Compound & Space group & Functional & Density of states within about 0.2 eV of the Fermi energy [states/eV per atom] \\
\hline
Lu₃InC & Pm3̄m, cubic & optB88-vdW & 0.131 \\